Calculated properties

Within HSE, a rhenium dopant on a zinc site in MgZn3Se4 (space group P-43m) (an ordered alloy) (remark: spin-orbit coupling matters here, and is left out; less sure for a partly filled d or f shell; the host's gap may be too narrow) is found to have a trap level Et − Ev (+/2+) of 0.72 eV, a trap depth Ec − Et (+/2+) of 1.92 eV, a trap level Et − Ev (0/+) of 1.38 eV and a donor ionization energy (0/+) of 1.26 eV.
B on O's site in rutile GeO2 (space group P42/mnm) was studied in r2SCAN with HSE06 band edges (remark: the host's gap may be too narrow), where its trap level Et − Ev (+/3+) equals 3.00 eV and its trap depth Ec − Et (+/3+) equals 0.75 eV.
An antimony dopant on a gallium site in GaAl3P4 (space group P-43m) (an ordered alloy) was studied in HSE, where its trap level Et − Ev (+/2+) equals 1.18 eV, its trap depth Ec − Et (+/2+) equals 1.13 eV, its trap level Et − Ev (0/+) equals 1.59 eV and its donor ionization energy (0/+) equals 0.72 eV.
Within HSE, a defect pair of an oxygen vacancy defect and a titanium dopant on a gallium site in monoclinic gallium(III) oxide (on the Ga site with 6 O neighbours at a mean 2.00 Å and the O site with 4 Ga neighbours at a mean 2.01 Å, net spin 1 μB at charge +2 and 0 μB at charge +1, in a metastable form at charge +1) (remark: one charge is never the lowest (negative U); it has rearranged away from the named sites; the pair isn't bound at some charges) is found to have a trap level Et − Ev (+/2+) of 2.53 eV and a trap depth Ec − Et (+/2+) of 1.68 eV.
A copper dopant on a titanium site in antiferrodistortive STO (net spin 1 μB at charge +2 and 0 μB at charge +1) was studied in DD-r2SCAN (remark: depends on the cell's size; the host itself traps this carrier about as well; may include a distortion of the host itself), where its trap level Et − Ev (+/2+) equals 0.65 eV and its trap depth Ec − Et (+/2+) equals 3.10 eV.
Within HSE, Te-site In in free-standing 2H-MoTe2 single layer (remark: a charge is only barely stable; such values missed their lab check) is found to have a trap level Et − Ev (0/+) of 0.13 eV, a donor ionization energy (0/+) of 1.44 eV and a CTL (+1/0) w.r.t. vacuum of -5.09 eV.
O on C's site next to a vacancy of Si in 3C-SiC (space group F-43m) (in its lowest form at each charge) was studied in HSE (remark: the spin is unsure; not checked against measurements), where its trap level Et − Ev (0/+) equals 1.14 eV, its rate of change with pressure of ET − EV for the (+1/0) level equals -9 meV/GPa and its pressure coefficient of the energy separation from the (+1/0) level up to the CBM equals 7 meV/GPa.
Within HSE, an oxygen divacancy in α-aluminum oxide (space group R-3c) (net spin 0 μB at charge +2 and 1 μB at charge +1) is found to have a trap level Et − Ev (+/2+) of 3.77 eV and a trap depth Ec − Et (+/2+) of 4.35 eV.
Within DD-r2SCAN, Ca on Hf's site next to N on O's site in monoclinic HfO2 (space group P21/c) (in its lowest form at each charge) (remark: its two charges lie on unlike sites or axes; not checked against measurements) is found to have a trap level Et − Ev (+/2+) of 1.97 eV, a rate of change with pressure of ET − EV for the (+2/+1) level of 7 meV/GPa and a pressure coefficient of the energy separation from the (+2/+1) level up to the CBM of 1 meV/GPa.
The nickel interstitial in InAlP2 (space group P-4m2) was studied in DD-RSH-CAM (remark: a lower state may be missing; less sure for a partly filled d or f shell; this method missed its lab check), where its trap level Et − Ev (+/2+) equals 0.78 eV and its trap depth Ec − Et (+/2+) equals 1.59 eV.
Within HSE, interstitial Cr in rhombohedral Bi2Se3 (space group R-3m) (remark: a lower state may be missing; spin-orbit coupling matters here, and is left out; less sure for a partly filled d or f shell; a charge may not be stable; this method missed its lab check) is found to have a trap level Et − Ev (2+/3+) of 0.23 eV and a trap depth Ec − Et (2+/3+) of 0.61 eV.
A defect pair of an yttrium dopant on a hafnium site and a lanthanum dopant on a hafnium site in HZO (space group Pc) (an ordered alloy, in its lowest form at each charge) was studied in DD-r2SCAN (remark: the pair may not be bound; its two charges lie on unlike sites or axes; not checked against measurements), where its trap level Et − Ev (2−/0) equals 1.47 eV, its rate of change with pressure of ET − EV for the (0/-2) level equals 9 meV/GPa and its pressure coefficient of the energy separation from the (0/-2) level up to the CBM equals 4 meV/GPa.